## ordered Mg0.25Cd0.25Zn0.5O in No. 160, neutral O vacancy (V_O) (next to 1 Cd and 3 Mg), supercell of 32 atoms
DFT (r2SCAN) results
avg. 1NN radial relaxation around the defect (+ outward, − inward): -0.043 Å
maximum atomic displacement in the host lattice: 0.365 Å

## Al2BaS2Se2 in No. 66, neutral Se vacancy (V_Se), supercell of 42 atoms
hybrid DFT (HSE06) results
avg. 1NN radial relaxation around the defect (+ outward, − inward): -0.200 Å
maximum atomic displacement in the host lattice: 0.250 Å

## LiCNS in No. 62, neutral S vacancy (V_S), supercell of 32 atoms
DFT (r2SCAN) results
avg. 1NN radial relaxation around the defect (+ outward, − inward): -0.066 Å
maximum atomic displacement in the host lattice: 0.175 Å

## WFeIr6 in P4/mmm, neutral W vacancy, 32-atom cell
DFT (PBEsol) results
avg. 1NN radial relaxation around the defect (+ outward, − inward): 0.001 Å
maximum atomic displacement in the host lattice: 0.032 Å

## Sn2GaFe3 in No. 191, neutral Ga-on-Fe antisite defect (Ga_Fe), supercell of 36 atoms
DFT (r2SCAN) results
avg. 1NN radial relaxation around the defect (+ outward, − inward): 0.053 Å
maximum atomic displacement in the host lattice: 0.106 Å

## VTaO5 in No. 26, neutral vanadium-on-Ta antisite defect, supercell of 28 atoms
DFT (PBEsol) results
avg. 1NN radial relaxation around the defect (+ outward, − inward): -0.073 Å
maximum atomic displacement in the host lattice: 0.227 Å

## LaY3As4 in Cmmm, neutral As vacancy (next to 2 La and 4 Y), 48-atom cell
DFT (r2SCAN) results
avg. 1NN radial relaxation around the defect (+ outward, − inward): 0.062 Å
maximum atomic displacement in the host lattice: 0.106 Å

## Ga3PtSr3Ge2 in No. 157, neutral Pt-on-Ga antisite defect (Pt_Ga), supercell of 27 atoms
DFT (r2SCAN) results
avg. 1NN radial relaxation around the defect (+ outward, − inward): -0.109 Å
maximum atomic displacement in the host lattice: 0.444 Å

## Cr5V3 in No. 65, neutral Cr vacancy (Vac_Cr) (site 3 of 3), supercell of 32 atoms
DFT (r2SCAN) results
avg. 1NN radial relaxation around the defect (+ outward, − inward): -0.051 Å
maximum atomic displacement in the host lattice: 0.091 Å

## SnZnSc2N4 in No. 6, neutral Sn vacancy (V_Sn), supercell of 32 atoms
DFT (r2SCAN) results
avg. 1NN radial relaxation around the defect (+ outward, − inward): 0.338 Å
maximum atomic displacement in the host lattice: 0.840 Å

## SnBa3S4 in No. 25, neutral S-on-Sn antisite defect (S_Sn), supercell of 32 atoms
hybrid DFT (HSE06) results
avg. 1NN radial relaxation around the defect (+ outward, − inward): 0.825 Å
maximum atomic displacement in the host lattice: 1.833 Å

## ordered Sn0.25Ge0.75Se0.5Te0.5 in No. 6, neutral Te vacancy (V_Te) (site 2 of 2), supercell of 32 atoms
DFT (PBEsol) results
avg. 1NN radial relaxation around the defect (+ outward, − inward): -0.226 Å
maximum atomic displacement in the host lattice: 1.184 Å

## ordered Sc0.25In0.25Ga0.5N in No. 12, neutral N vacancy (V_N) (next to 3 Ga, 1 In and 2 Sc), supercell of 32 atoms
DFT (r2SCAN) results
avg. 1NN radial relaxation around the defect (+ outward, − inward): 0.009 Å
maximum atomic displacement in the host lattice: 0.249 Å

## ordered TiSi0.5Ge1.5 in No. 21, neutral Ge vacancy (V_Ge) (10-fold site), supercell of 36 atoms
DFT (r2SCAN) results
avg. 1NN radial relaxation around the defect (+ outward, − inward): -0.049 Å
maximum atomic displacement in the host lattice: 0.247 Å

## In5RuLa in No. 123, neutral Ru vacancy (V_Ru), supercell of 28 atoms
DFT (r2SCAN) results
avg. 1NN radial relaxation around the defect (+ outward, − inward): -0.014 Å
maximum atomic displacement in the host lattice: 0.014 Å

## Zn3Au4Ti in No. 123, neutral Au-on-Ti antisite defect (Au_Ti), supercell of 32 atoms
DFT (r2SCAN) results
avg. 1NN radial relaxation around the defect (+ outward, − inward): 0.089 Å
maximum atomic displacement in the host lattice: 0.092 Å

## Ti2VO6 in P42/mnm, neutral O vacancy (site 1 of 2), 36-atom cell
DFT (PBEsol) results
avg. 1NN radial relaxation around the defect (+ outward, − inward): 0.329 Å
maximum atomic displacement in the host lattice: 0.386 Å

## Ta5Mo3 in Pmm2, neutral Mo vacancy (next to 4 Mo and 4 Ta), 32-atom cell
DFT (r2SCAN) results
avg. 1NN radial relaxation around the defect (+ outward, − inward): -0.055 Å
maximum atomic displacement in the host lattice: 0.091 Å

## Mn2Ba2As2O in No. 12, neutral As vacancy (V_As), supercell of 28 atoms
DFT (r2SCAN) results
avg. 1NN radial relaxation around the defect (+ outward, − inward): -0.137 Å
maximum atomic displacement in the host lattice: 0.243 Å

## Sc6SiAs2Se3 in No. 12, neutral As vacancy (V_As), supercell of 36 atoms
DFT (r2SCAN) results
avg. 1NN radial relaxation around the defect (+ outward, − inward): 0.072 Å
maximum atomic displacement in the host lattice: 0.086 Å

## ordered Mg0.375Cd0.625Te in No. 6, neutral Mg vacancy (V_Mg) (site 1 of 3), supercell of 32 atoms
DFT (r2SCAN) results
avg. 1NN radial relaxation around the defect (+ outward, − inward): 0.026 Å
maximum atomic displacement in the host lattice: 0.329 Å

## Bi5GaBa2 in No. 107, neutral Ba vacancy (V_Ba), supercell of 32 atoms
DFT (PBEsol) results
avg. 1NN radial relaxation around the defect (+ outward, − inward): -0.196 Å
maximum atomic displacement in the host lattice: 0.498 Å

## SnPb5S6 in No. 12, neutral S-on-Pb antisite defect (S_Pb) (site 1 of 3), supercell of 36 atoms
DFT (r2SCAN) results
avg. 1NN radial relaxation around the defect (+ outward, − inward): 0.289 Å
maximum atomic displacement in the host lattice: 0.665 Å

## In2Au4Sb in No. 11, neutral In vacancy (V_In) (8-fold site), supercell of 28 atoms
DFT (r2SCAN) results
avg. 1NN radial relaxation around the defect (+ outward, − inward): -0.012 Å
maximum atomic displacement in the host lattice: 0.407 Å

## NiCu3Al6 in P3m1, neutral Cu vacancy (site 3 of 3), 30-atom cell
DFT (r2SCAN) results
avg. 1NN radial relaxation around the defect (+ outward, − inward): -0.050 Å
maximum atomic displacement in the host lattice: 0.156 Å

## CoK5SeO2 in No. 123, neutral Se vacancy (V_Se), supercell of 36 atoms
DFT (r2SCAN) results
avg. 1NN radial relaxation around the defect (+ outward, − inward): 0.093 Å
maximum atomic displacement in the host lattice: 0.100 Å

## ordered Cd0.5Hg0.5S0.5Te0.5 in No. 160, neutral Te vacancy (V_Te) (next to 3 Cd and 1 Hg), supercell of 32 atoms
DFT (r2SCAN) results
avg. 1NN radial relaxation around the defect (+ outward, − inward): -0.391 Å
maximum atomic displacement in the host lattice: 2.551 Å

## Al3GaIn2As6 in No. 156, neutral Al vacancy (V_Al) (site 1 of 3), supercell of 36 atoms
DFT (r2SCAN) results
avg. 1NN radial relaxation around the defect (+ outward, − inward): -0.561 Å
maximum atomic displacement in the host lattice: 2.106 Å

## Ta7Mo in P-1, neutral Ta-on-Mo antisite, 32-atom cell
DFT (r2SCAN) results
avg. 1NN radial relaxation around the defect (+ outward, − inward): 0.048 Å
maximum atomic displacement in the host lattice: 0.060 Å

## ordered Mg0.25Cd0.5Zn0.25Se in No. 6, neutral Zn-on-Mg antisite defect (Zn_Mg), supercell of 32 atoms
DFT (r2SCAN) results
avg. 1NN radial relaxation around the defect (+ outward, − inward): -0.092 Å
maximum atomic displacement in the host lattice: 0.100 Å

## Pd7Fe in No. 225, neutral Fe-on-Pd antisite defect (Fe_Pd) (next to 12 Pd), supercell of 32 atoms
DFT (r2SCAN) results
avg. 1NN radial relaxation around the defect (+ outward, − inward): -0.036 Å
maximum atomic displacement in the host lattice: 0.036 Å

## Ge8S3Se4Te in Pm, neutral Ge vacancy (site 4 of 8), 32-atom cell
r2SCAN+rVV10 results
avg. 1NN radial relaxation around the defect (+ outward, − inward): 0.130 Å
maximum atomic displacement in the host lattice: 0.586 Å